Computed values

According to DFT-PBE, hexagonal Ge3 Sc3 Ti2 [P6_3/mcm] has a net magnetization of 0.00 μB per atom.